Simulation summary

compound & case & method & remark & result \\
\hline
GaN with Si$_{3}$N$_{4}$ films on its polar faces & N vacancy (charge +3; 4.0 Å into the amorphous Si3N4 from the interface at the N face (000-1) of GaN; nearest its centre are Si at 1.7 Å, N at 1.7 Å and N at 2.1 Å) in a stack & PBEsol on HSE06 geometries & atoms' shifts narrowly missed their lab check; one small model of the interface & defect-induced initial-state N 1s core-level shift for one atom 2.6 Å from the defect center 1.58 eV; initial-state contribution to the defect-induced N 1s binding-energy shift ΔE$_{B}$ of an individual atom 2.9 Å from the defect center (algebraically lower of 2 distinct shifts at that distance) 1.00 eV; defect-induced initial-state N 1s binding-energy shift for one atom 2.9 Å from the defect center (higher-valued of 2 site types at that distance) 1.71 eV; defect-induced initial-state N 1s core-level shift for one atom 3.0 Å from the defect center 1.77 eV; defect-induced initial-state Si 2p core-level shift for one atom 3.0 Å from the defect center 1.54 eV; initial-state contribution to the defect-induced N 1s binding-energy shift ΔE$_{B}$ of an individual atom 3.1 Å from the defect center (algebraically lower of 2 distinct shifts at that distance) 0.70 eV \\
TiN(001)/amorphous Ta$_{2}$O$_{5}$/TiN(001) with an excess of 5.2 O atoms nm⁻² & interstitial O (1.8 Å into the amorphous Ta2O5 from the electrode's outer plane; nearest its centre are O at 0.0 Å, Ti at 1.8 Å and Ti at 1.8 Å) in a stack & PBEsol on r2SCAN geometries & atoms' shifts narrowly missed their lab check; one small model of the interface; includes a wider rearrangement of the stack; atoms move off their sites & mean initial-state N 1s core-level shift (CLS) in binding energy due to the defect for 2 atoms at 3.1 Å from its centre -0.07 eV; initial-state contribution to the defect-induced O 1s binding-energy shift ΔE$_{B}$ of an individual atom 3.1 Å from the defect center (algebraically lower of 2 distinct shifts at that distance) -0.05 eV; defect-induced initial-state O 1s binding-energy shift for one atom 3.1 Å from the defect center (higher-valued of 2 site types at that distance) 0.01 eV; defect-induced initial-state Ti 2p core-level shift for one atom 3.4 Å from the defect center 0.01 eV; defect-induced initial-state O 1s core-level shift for one atom 3.5 Å from the defect center 0.01 eV; defect-induced initial-state Ta 4f core-level shift for one atom 3.5 Å from the defect center -0.03 eV \\